Simulation summary

crystal  symmetry  functional  calculated E_gap [eV]
Sn2PbGeBr8  P2/m, monoclinic  HSE  2.1